DFT (r2SCAN) run on ZnPd2Ni (P4/mmm) (remark: the magnetic order is undecided) finished: largest atomic moment = 0.91 μB, magnetisation = 0.21 T, size of the spin polarisation at Fermi level = 60 %, lead of parallel spins over the best other order = 2 meV per magnetic atom
DFT (r2SCAN) run on Mn3CoY2O8 (Pm) finished: largest atomic moment = 3.89 μB, magnetisation = 0.00 T, lead of parallel spins over the best other order = -57.3 meV per magnetic atom
r²SCAN+rVV10 run on Fe4Se5 (P4/n) finished: largest atomic moment = 3.17 μB, magnetisation = 0.00 T
r²SCAN+rVV10 run on La2CoSb3 (Ibca) finished: largest atomic moment = 1.40 μB, magnetisation = 0.04 T, size of the spin polarisation at Fermi level = 13 %, lead of parallel spins over the best other order = -35 meV per magnetic atom
DFT (r2SCAN) run on FeAcSiH (P4/nmm) finished: largest atomic moment = 2.51 μB, magnetisation = 0.00 T, size of the spin polarisation at Fermi level = 0.00 %, lead of parallel spins over the best other order = -119 meV per magnetic atom
r²SCAN+rVV10 run on Mo2Au2CoTe5 (P2_1/m) finished: largest atomic moment = 2.12 μB, magnetisation = 0.05 T, size of the spin polarisation at Fermi level = 21 %, lead of parallel spins over the best other order = 67 meV per magnetic atom
DFT (r2SCAN) run on MoCrBaTe4 (P1) (remark: the magnetic order is undecided) finished: largest atomic moment = 3.39 μB, magnetisation = 0.15 T, size of the spin polarisation at Fermi level = 28 %, lead of parallel spins over the best other order = 0.0 meV per magnetic atom
r²SCAN+U run on W2Mn4O9 (Cc) finished: largest atomic moment = 4.15 μB, magnetisation = 0.54 T, lead of parallel spins over the best other order = -36 meV per magnetic atom
DFT (r2SCAN) run on FeMn9 (C2/m) finished: largest atomic moment = 3.83 μB, magnetisation = 0.00 T, size of the spin polarisation at Fermi level = 0.00 %
r²SCAN+U run on Li2FeO3 (C2/m) finished: largest atomic moment = 3.24 μB, magnetisation = 0.00 T, lead of parallel spins over the best other order = -59 meV per magnetic atom
DFT (r2SCAN) run on Ru2RhO6 (Pbcn) finished: largest atomic moment = 0.94 μB, magnetisation = 0.00 T, size of the spin polarisation at Fermi level = 0.00 %, lead of parallel spins over the best other order = -59 meV per magnetic atom
DFT (r2SCAN) run on Pt2IrO6 (Pnnm) (remark: the magnetic order is undecided) finished: largest atomic moment = 0.40 μB, magnetisation = 0.12 T, size of the spin polarisation at Fermi level = 92 %, lead of parallel spins over the best other order = 2.2 meV per magnetic atom
DFT (r2SCAN) run on Mn3P (I4/mmm) finished: largest atomic moment = 3.31 μB, magnetisation = 0.34 T, size of the spin polarisation at Fermi level = 35 %, lead of parallel spins over the best other order = -183 meV per magnetic atom
DFT (r2SCAN) run on CoHfLaSi (Pmm2) finished: largest atomic moment = 1.43 μB, magnetisation = 0.16 T, size of the spin polarisation at Fermi level = 17 %
DFT (r2SCAN) run on CrS (Fm-3m) finished: largest atomic moment = 3.46 μB, magnetisation = 0.00 T, size of the spin polarisation at Fermi level = 0.00 %, lead of parallel spins over the best other order = -72 meV per magnetic atom [lab value: CrS (C2/c): ordered moment = 3.4 μB (for Cr, 77 K)]
DFT (r2SCAN) run on TiV5GaSb (Pmm2) finished: largest atomic moment = 1.27 μB, magnetisation = 0.00 T, size of the spin polarisation at Fermi level = 0.00 %, lead of parallel spins over the best other order = -17 meV per magnetic atom
r²SCAN+U run on Fe2MnNi3O8 (Imma) finished: largest atomic moment = 3.69 μB, magnetisation = 0.00 T, lead of parallel spins over the best other order = -128 meV per magnetic atom
DFT (r2SCAN) run on ZnMn3Nb3Si2 (P-6) finished: largest atomic moment = 3.23 μB, magnetisation = 0.72 T, size of the spin polarisation at Fermi level = 22 %, lead of parallel spins over the best other order = 46.7 meV per magnetic atom
r²SCAN+rVV10 run on ScNiSe (P2_1/m) (remark: the magnetic order is undecided) finished: largest atomic moment = 0.63 μB, magnetisation = 0.07 T, size of the spin polarisation at Fermi level = 31 %, lead of parallel spins over the best other order = 0.0 meV per magnetic atom
DFT (r2SCAN) run on Al6Co5FeAs2 (Cm) finished: largest atomic moment = 2.95 μB, magnetisation = 0.00 T, size of the spin polarisation at Fermi level = 0.00 %
DFT (r2SCAN) run on FeY2Li2S5 (C2/m) finished: largest atomic moment = 3.53 μB, magnetisation = 0.00 T, lead of parallel spins over the best other order = -51 meV per magnetic atom
DFT (r2SCAN) run on Co3Se4 (P2_1/m) finished: largest atomic moment = 2.06 μB, magnetisation = 0.00 T, size of the spin polarisation at Fermi level = 0.00 %, lead of parallel spins over the best other order = -66.3 meV per magnetic atom
DFT (r2SCAN) run on RuRh3O8 (Immm) (remark: the magnetic order is undecided) finished: largest atomic moment = 0.27 μB, magnetisation = 0.00 T, size of the spin polarisation at Fermi level = 0.00 %
r²SCAN+rVV10 run on ZrTaV2Se6 (P21/m) finished: largest atomic moment = 2.13 μB, magnetisation = 0.00 T, size of the spin polarisation at Fermi level = 0.00 %, lead of parallel spins over the best other order = -66 meV per magnetic atom